DFT results

crystal; symmetry; method; remark; electron band mass [m_0]
Mg4SnSiO8; P3m1; TASK; -; 0.59
Mg2ZrO4; C2/m; r2SCAN; -; 0.85
In3GaS4; R3m; rVV10; -; 0.10
Ag2InGaSe4; I-42m; r2SCAN+SOC; doubtful: the gap is so narrow that the bands may be inverted; 0.05